Computed values

amorphous oxide with a metal composition of In:Ga:Zn = 2:3:1, In atom (with a share of the trapped electrons; neighbours O at 2.13, 2.21, 2.22 and 2.42 Å; nearest metal Ga at 2.69 Å; 2.03 Å from the defect) at an O vacancy (charge 0; the missing O was bonded to 1 In, 1 Ga and 1 Zn; nearest metals Ga at 1.4 Å, Zn at 2.0 Å, In at 2.0 Å, In at 3.3 Å and Zn at 3.4 Å) / r²SCAN ΔSCF (remark: not checked against measurements; a learned potential made the glass) / In 3d BE shift vs. mean In BE of the defect-free film -0.31 eV
amorphous oxide with a metal composition of In:Ga:Zn = 2:1:1, In atom (bonded to 5 O and 1 H; to 6 O without the defect; 1.94 Å from the defect) at an O vacancy holding two H (charge +2; as one H on metal and a hydroxyl; the missing O was bonded to 3 In; nearest metals In at 1.9 Å, In at 2.1 Å, In at 2.3 Å, In at 3.1 Å and Ga at 3.3 Å) / HSE06 on r²SCAN geometries (remark: such values missed their lab check, which had only other elements; a learned potential made the glass) / QCC C_Q for In-115 83 MHz